First-principles data

crystal, case, method, remark, "log10 θeq of the intact molecule at 250 °C, neglecting reactions"
a-SiO2 (4.1 OH/nm²), "(cyclopentadienyl)trimethoxohafnium adsorbed on a full inhibitor layer of acetic acid (bound by AcOH + OH* → C2H3O2* + H2O; 3.4 per nm²), at a gas pressure of 10 Pa, in a 1.45 nm² simulation cell", transition-state theory on ωB97M-V//r2SCAN+rVV10, not checked against measurements; one patch of a glass that a learned potential made; the slab has a lower form; with estimated vibrations, -10.8